NaCaSbCl6 (P312) was studied in MS2 (remark: doubtful), where its hole mass (harmonic mean over directions) equals 1.927 m_e.

Within DFT-PBEsol, ZrHfO4 (Pmmm) is found to have a hole mass (harmonic mean over directions) of 1.948 m_e.